With PET-OMAD-S+D3(BJ) (machine-learned potential), we obtain for AlB3N4 (Pmm2) a volume of 9.6 Å³ per atom.

With rigid-ion Morse (force field), we obtain for Si2GeO6 (C2) a volume of 13.7 Å³ per atom.

With DFT-PBEsol, we obtain for MgHfO3 (C2/m) a volume of 12.3 Å³ per atom.

With MACE-MPA-0 (machine-learned potential), we obtain for MgCdSiGeO6 (R3) (+0.75% biaxial strain in the (0001) plane) a volume of 10.5 Å³ per atom.